| crystal | space group | method | result |
|---|---|---|---|
| Ba2Bi | I4/mmm | r²SCAN+rVV10 | net magnetic moment μ 0.00 Bohr magnetons per atom |
| TaTeSe | P3m1 | r²SCAN+D4 | net magnetic moment μ 0.00 Bohr magnetons per atom |
| double perovskite La₂MnCrO₆ | - | DFT-r2SCAN | net magnetic moment μ 0.00 Bohr magnetons per atom |
| CaTaF₇ | Imma | DFT-r2SCAN | V/N 19.1 Å³ per atom |